DFT results

crystal & space group & case & method & remark & result & measured \\
\hline
UNiGa & No. 189 & - & SevenNet-l3i5 (machine-learned potential) & - & Voigt–Reuss–Hill shear modulus 27.05 GPa; Young's modulus E in the Hill approximation 74.83 GPa; C11 114.2 GPa; C12 85.37 GPa; C13 101.8 GPa; C33 218.2 GPa & - \\
HfCoSi & R-3m & - & r²SCAN & - & mass per unit volume 9.164 g/cm³; avg. NN distance r$_{NN}$ 2.430 Å; cell parameter a 3.845 Å; unit-cell parameter c 22.54 Å; average distance from the Hf site to its 10 nearest neighbors 2.850 Å & - \\
Sr$_{4}$MgS$_{5}$ & No. 139 & - & r²SCAN & - & B$_{0}$ 54 GPa & - \\
IrCo$_{2}$Cu$_{2}$Al & No. 44 & at 12 GPa & HSE06 & doubtful & mean atomic volume 12.1 Å³/atom & - \\
K$_{2}$MgPbI$_{6}$ & No. 225 & - & PBEsol & - & theoretical direct band gap 2.287 eV & - \\
Lu$_{2}$O$_{3}$ & No. 63 & -1% biaxial strain in the (010) plane & r²SCAN & - & median optical transition energy 9.539 eV; energy difference ΔE with respect to the unstrained lattice 3.189 meV atom⁻¹; mean in-plane stress (negative in compression) -3.427 GPa & - \\
C$_{6}$H$_{9}$GaF$_{3}$NO & No. 14 & - & rVV10 & - & theoretical energy band gap 3.57 eV & - \\
CrNi$_{7}$ & No. 123 & - & PBEsol & - & cell parameter a 4.908 Å; unit-cell parameter c 3.450 Å; mass per unit volume 9.248 g/cm³; avg. NN distance r$_{NN}$ 2.434 Å & - \\
InGeSb & No. 160 & - & LDA & doubtful: it includes the strain energy of another functional's geometry & formation energy per atom 0.12 eV per atom & - \\
MnNi$_{3}$Co$_{3}$Pt & No. 99 & - & TM & doubtful: it includes the strain energy of another functional's geometry & formation energy per atom -0.07 eV per atom & - \\
Cu$_{2}$BiScSe$_{4}$ & No. 38 & - & PET-OMAD-S (machine-learned potential) & without LO-TO splitting & highest-frequency Γ mode without LO–TO splitting 296 cm⁻¹ & - \\
Cr$_{2}$Mn$_{4}$Al$_{3}$ & No. 164 & - & PET-OMat-S (machine-learned potential) & - & mean atomic volume 12.0 Å³/atom & - \\
Pb$_{2}$ScBiO$_{6}$ & No. 148 & - & HSE06 & - & theoretical energy band gap 2.83 eV & - \\
BaCoRhP2 & I-4m2 & - & PBEsol & - & mass per unit volume 6.613 g/cm³; avg. NN distance r$_{NN}$ 2.475 Å; cell parameter a 3.800 Å; unit-cell parameter c 12.56 Å; average distance from the Co site to its 4 nearest neighbors 2.272 Å & - \\
cinnabar-type HgSe & - & - & TASK & - & absorption edge at α = 10 μm⁻¹ 2.672 eV; spectral reflectance at 589 nm 28.87 %; index of refraction at 589 nm 3.320; Im(ñ) at 589 nm 0.097; index of refraction at 193 nm 1.058; Im(ñ) at 193 nm 1.378 & HgSe (F-43m): refractive index 3.46 (at 589 nm) \\
gray As & R-3m & -1% uniaxial strain along [1-100] & LDA & - & lowest zone-centre optic mode frequency (negative when imaginary) 160.7 cm⁻¹ & - \\